Simulation summary

Calculations on bcc plutonium with OFR2 (remark: not the ground state) yield a net spin moment of 5.65 μ_B/atom.

Calculations on tetragonal Mn2NiZnC (space group P4/mmm, tetragonal) (up-up-down magnetic order) with PBEsol yield a net spin moment of 0.28 μ_B/atom.

With optPBE-vdW, we obtain for MgRuCo2C (space group P4/mmm) (+3% biaxial strain in the (001) plane) a net spin moment of 0.38 μ_B/atom.

With PBEsol, we obtain for Tl6Fe2O5 (space group Cm) (on the lattice of K6Fe2O5) a net spin moment of 0.00 μ_B/atom.

With HSE06, we obtain for L12 UIn3 (remark: not the ground state) a net spin moment of 0.73 μ_B/atom.

With r2SCAN, we obtain for orthorhombic Co3Ga (space group Cmcm, orthorhombic) (ferromagnetically ordered) a net spin moment of 1.19 μ_B/atom.

Calculations on tetragonal Fe5Ge (space group P4/mmm, tetragonal) with r2SCAN yield a net spin moment of 2.16 μ_B/atom.

Calculations on tetragonal Sr2Cu2CoO2S2 (space group I4/mmm, tetragonal) with MS0 (remark: doubtful: the cells may be in different spin or electronic states, so their differences needn't come from the stated change) yield a net spin moment of 0.20 μ_B/atom.

With PBEsol, we obtain for Co3PdNi4 (space group C2/m) (at 5 GPa) a net spin moment of 0.99 μ_B/atom.

Calculations on tetragonal Fe3N2 (space group I4/mmm, tetragonal) (alternating spin-up and spin-down (100) planes) with r2SCAN yield a net spin moment of 0.00 μ_B/atom.

With PBEsol, we obtain for MnRhBi3 (space group Cmmm) (remark: doubtful: it relaxed to a cell whose proportions differ from the given one's by over 8%) a net spin moment of 0.74 μ_B/atom.

Calculations on cubic DyNi2Pb (space group Fm-3m, cubic) with LDA yield a net spin moment of 1.34 μ_B/atom.